According to TASK on r2SCAN+rVV10 geometries, a shorted capacitor of polar (Pca21) Hf0.5Zr0.5O2 (001) between Ti-ended TiN(111) electrodes (8 cation planes thick, ordered alloy, rock-salt TiN strained to fit the film, abrupt single-domain model, polarization counted from cubic fluorite, with Y in place of all the outermost cations and 1/2 O removed for each outermost cation at its top interface, polarized toward the top interface) (remark: not checked against measurements) has an out-of-plane electric field in the film (negative if it opposes the polarization) of -2.7 MV/cm.
At the TASK on r2SCAN+rVV10 geometries level, a polar orthorhombic Hf$_{0.5}$Zr$_{0.5}$O$_2$(111) thin film (space group Pca2_1) with rhodium (111) top and bottom electrodes shorted together (6 cation planes thick, ordered alloy, fcc Rh strained to fit the film, abrupt single-domain model, polarization counted from cubic fluorite, with 1/2 O added for each outermost cation at its top interface, polarized away from the top interface) (remark: not checked against measurements) shows an out-of-plane electric field in the film (negative if it opposes the polarization) of -3.4 MV/cm.
According to TASK on r2SCAN+rVV10 geometries, (001)-oriented polar orthorhombic Hf$_{0.5}$Zr$_{0.5}$O$_2$ (space group Pca2_1) between short-circuited tantalum-terminated TaN(111) electrodes (monodomain ordered-alloy film 8 cation layers thick, rock-salt TaN strained into registry with it, atomically sharp interfaces, cubic fluorite taken as zero polarization, H added to the top interface at 1/2 per outermost cation, P$_{up}$ state (toward the top electrode)) (remark: not checked against measurements; an electrode reconstructed) has an out-of-plane electric field in the film (negative if it opposes the polarization) of -1.3 MV/cm.
At the LDA on r2SCAN+rVV10 geometries level, a zero-bias junction of w-Zn$_{0.67}$Mg$_{0.33}$O(0001) with Al-terminated CoAl(001) on both sides (8 cation planes thick, ordered alloy with zigzag chains of the rarer cation, CsCl-type CoAl strained to fit the film, single domain) (remark: not checked against measurements; an interface reacted; sensitive to the k-mesh; carriers spilled into the film in r2SCAN+rVV10, so barriers and fields reflect a pinned band edge, not the interface) shows an out-of-plane electric field in the film (negative if it opposes the polarization) of -1.2 MV/cm.
At the RPBE on r2SCAN+rVV10 geometries level, a ferroelectric o-phase (Pca21) Hf$_{0.5}$Zr$_{0.5}$O$_2$ (001) layer between two grounded Mo (110) contacts (8 cation planes thick, ordered alloy, bcc Mo strained to fit the film, single domain, polarization counted from cubic fluorite, with Ge in place of all the outermost cations at its top interface, polarized toward the top interface) (remark: not checked against measurements; an interface reacted) shows an out-of-plane electric field in the film (negative if it opposes the polarization) of -2.4 MV/cm.
According to RPBE on r2SCAN+rVV10 geometries, a shorted capacitor of polar (Pca21) HfO2 (001) between Ti-ended TiN(111) electrodes (8 cation planes thick, rock-salt TiN strained to fit the film, abrupt single-domain model, polarization counted from cubic fluorite, with 1/2 O removed and 1/2 F added for each outermost cation at its top interface, polarized toward the top interface) (remark: not checked against measurements) has an out-of-plane electric field in the film (negative if it opposes the polarization) of -0.6 MV/cm.
According to LDA on r2SCAN+rVV10 geometries, a shorted capacitor of wurtzite Ga0.67Sc0.33N (0001) between Ti-ended TiB2(0001) electrodes (8 cation planes thick, ordered alloy with zigzag chains of the rarer cation, AlB2-type TiB2 strained to fit the film, single domain) (remark: not checked against measurements; the electrode is strained by up to 5.3%; an interface reacted; rough, as the potential in the film isn't linear) has an out-of-plane electric field in the film (negative if it opposes the polarization) of 1.9 MV/cm.
According to r2SCAN+rVV10, a ferroelectric o-phase (Pca21) ZrO$_2$ (001) layer between two grounded Mo (110) contacts (8 cation planes thick, bcc Mo strained to fit the film, abrupt single-domain model, polarization counted from cubic fluorite, with 1/2 O removed and 1/2 N added for each outermost cation at its top interface, polarized away from the top interface) (remark: not checked against measurements) has an out-of-plane electric field in the film (negative if it opposes the polarization) of 0.5 MV/cm.
At the RPBE on r2SCAN+rVV10 geometries level, a ferroelectric o-phase (Pca21) ZrO$_2$ (001) layer between two grounded Au (111) contacts (sharp-interface monodomain model, 8 cation planes, fcc Au strained to the film's in-plane cell, cubic fluorite reference for P) (remark: not checked against measurements; an electrode reconstructed) shows an out-of-plane electric field in the film (negative if it opposes the polarization) of 0.9 MV/cm.
According to RPBE on r2SCAN+rVV10 geometries, a ferroelectric o-phase (Pca21) ZrO$_2$ (111) layer between two grounded Ru (0001) contacts (6 cation planes thick, hcp Ru strained to fit the film, abrupt single-domain model, polarization counted from cubic fluorite, with 1/2 H added for each outermost cation at its top interface, polarized toward the top interface) (remark: not checked against measurements) has an out-of-plane electric field in the film (negative if it opposes the polarization) of 0.6 MV/cm.
At the TASK on r2SCAN+rVV10 geometries level, (001)-oriented polar orthorhombic ZrO$_2$ (space group Pca2_1) between short-circuited titanium-terminated TiN(111) electrodes (8 cation planes thick, rock-salt TiN strained to fit the film, abrupt single-domain model, polarization counted from cubic fluorite, with 1 O added for each outermost cation at its top interface, polarized toward the top interface) (remark: not checked against measurements) shows an out-of-plane electric field in the film (negative if it opposes the polarization) of 1.4 MV/cm.
According to PBEsol on r2SCAN+rVV10 geometries, a tetragonal P4mm PbZr$_{0.5}$Ti$_{0.5}$O$_3$(001) slab between two VN(001) contacts held at the same potential (17 cation planes thick, ending in PbO, ordered alloy, rock-salt VN strained to fit the film, abrupt single-domain model) (remark: not checked against measurements; carriers spilled into the film in r2SCAN+rVV10, so barriers and fields reflect a pinned band edge, not the interface) has an out-of-plane electric field in the film (negative if it opposes the polarization) of 1.7 MV/cm.
According to r2SCAN+rVV10, a shorted capacitor of polar (Pca21) Hf0.5Zr0.5O2 (001) between Si-ended CoSi2(001) electrodes (8 cation planes thick, ordered alloy, fluorite-type CoSi2 strained to fit the film, abrupt single-domain model, polarization counted from cubic fluorite, with 1 O removed for each outermost cation at its top interface, polarized away from the top interface) (remark: not checked against measurements; the electrode is strained by up to 5.1%) has an out-of-plane electric field in the film (negative if it opposes the polarization) of 0.6 MV/cm.
At the r2SCAN+rVV10 level, FE KNbO$_3$ (tetragonal, P4mm, (001) orientation) between the Ni-terminated faces of two NiAl(001) electrodes shorted together (film of 16 cation layers, bottom termination NbO$_2$, top termination KO, CsCl-structure NiAl electrodes matched to the film lattice, ideal abrupt interfaces, single-domain, P directed away from the bottom interface) (remark: not checked against measurements; sensitive to the k-mesh; carriers spilled into the film in r2SCAN+rVV10, so barriers and fields reflect a pinned band edge, not the interface) shows an out-of-plane electric field in the film (negative if it opposes the polarization) of -0.5 MV/cm.
At the PBEsol on r2SCAN+rVV10 geometries level, a shorted capacitor of polar (Pca21) ZrO2 (001) between W(110) electrodes (8 cation planes thick, bcc W strained to fit the film, abrupt single-domain model, polarization counted from cubic fluorite, with 1/2 O added for each outermost cation at its top interface, polarized away from the top interface) (remark: not checked against measurements) shows an out-of-plane electric field in the film (negative if it opposes the polarization) of 2.1 MV/cm.